r2SCAN ΔSCF on r2SCAN+rVV10 geometries predicts that a surface Ru atom (bonded to 8 Ru; level with the surface's top heavy atom; one of 8 alike) of adsorbate-free Ru (10-10) facet has a core-level Ru 3d5/2 binding energy (from the Fermi level, calibrated to one measured line) of 279.51 eV, a core-level Ru 3d5/2 binding-energy shift (relative to the substrate's own line) of -0.48 eV, an initial-state part of the Ru 3d5/2 shift (relative to the substrate's own line) of -0.36 eV and a final-state (screening) part of the Ru 3d5/2 shift (relative to the substrate's own line) of -0.12 eV.